Holes in LiAuF4 (C2/c) was studied in HSE06 + spin-orbit coupling (remark: The holes are so heavy that they may hop rather than move in bands, which the calculation assumes), where its Seebeck coefficient at 600 K (doping 1e+18 per cm³) equals 828 μV/K, its Seebeck coefficient at 600 K (doping 1e+19 per cm³) equals 629 μV/K, its Seebeck coefficient at 600 K (doping 1e+20 per cm³) equals 431 μV/K and its Seebeck coefficient at 600 K (doping 1e+21 per cm³) equals 232 μV/K.